Simulation summary

Formula, System, Theory, Remark, Lower limit of lg(r_TiN(100)/r_SiO2) at 150 °C, Lower limit of lg(r_TiN(100)/r_SiO2) at 250 °C, Lower limit of lg(r_TiN(100)/r_SiO2) at 350 °C, log10(r_TiN(100)/r_SiO2) upper bound (150 °C), log10(r_TiN(100)/r_SiO2) upper bound (250 °C), log10(r_TiN(100)/r_SiO2) upper bound (350 °C)
bare TiN(100) surface versus an amorphous SiO2 surface with 4.1 OH per nm², "initial uptake of (1-ethyl-1,4-cyclohexadiene)(ethylbenzene)ruthenium after the inhibitor 3-hexyne (100 Pa; a full layer wherever it stays), gas-phase precursor at a pressure of 10 Pa", transition-state theory on rev-vdW-DF2//r2SCAN+rVV10 (no better than guessing on published processes), "this method missed its lab check on sticking probabilities; first steps on ideal surfaces, not a film's selectivity; one patch of a glass that a learned potential made; the limits are for a further step that takes 1 s or no time; the reference surface relaxed to a lower form; the slab has a lower form; this approach missed its lab check on selectivity; uptake on SiO2 is rough; uptake on TiN(100) may be too low", -10.2, -8.2, -31.9, -4.1, -0.4, -24.7